Calculated properties

| Crystal | Space group | Case | Functional | Remark | Result |
|---|---|---|---|---|---|
| Mn4CrSe8 | R-3m | Cd substituting for Mn (site 1 of 2), 1 in 8 | DFT-LDA | - | DOS near E$_{F}$ (about ±0.4 eV) 0.705 states/eV per atom; degree of spin polarisation around E$_{F}$ 10.42 %; M$_{tot}$ per cell 24.02 μ_B; maximum local spin moment 4.464 μ_B |
| Ti$_{5}$Ge$_{3}$ | P6$_{3}$/mcm | Sr at the Ti position (15-fold site), site fraction 1/20 | DFT (r2SCAN) | - | DOS near E$_{F}$ (about ±0.4 eV) 0.691 states/eV per atom |
| Ga$_{2}$LaSi$_{2}$ | P-3m1 | Sb at the Si position, site fraction 1/18 | hybrid DFT (HSE06) | doubtful: it includes the strain energy of another functional's geometry | ΔE$_{sub}$ -0.2 eV |
| Sn3Si6C | Imm2 | (010) surface, 5.9 Å film | r2SCAN+D3(BJ) | - | theoretical E$_{g}$ 0.0 eV |